DFT results

We ran rev-vdW-DF2 on solid C3H6F5NOSi (SMILES C[N+]1(C)O[Si-]1(F)(F)C(F)(F)F) (molecular crystal, space group Pnma, 4 formula units per primitive cell) (remark: this method missed its lab check on differences between like compounds; the molecule's bonding changes as it leaves the crystal; this functional's sublimation energies depend on the pseudopotentials) and found that its sublimation energy excluding zero-point and thermal contributions is 72.5 kJ mol⁻¹, its sublimation enthalpy ΔH_sub at 298 K is 67.4 kJ mol⁻¹, its energy required to separate the crystal into isolated molecules frozen at their crystal geometry is 78.3 kJ mol⁻¹ and its molecular relaxation energy (gas-phase minimum minus isolated molecule at its crystal geometry) is -5.8 kJ mol⁻¹. When solid Zr(C7H13N2)2(NMe2)2 (C7H13N2 has SMILES CN=C(C)C=C(C)[N-]C) (crystalline molecular solid, P21/c symmetry, primitive-cell Z = 4) is calculated with r²SCAN+rVV10//rev-vdW-DF2 (remark: the same calculation in rev-vdW-DF2 missed its lab check on differences between like compounds), the sublimation energy excluding zero-point and thermal contributions is 143.9 kJ mol⁻¹ and the Δ_subH at 298 K (approximated by static Δ_subE − 2RT) is 139.0 kJ mol⁻¹.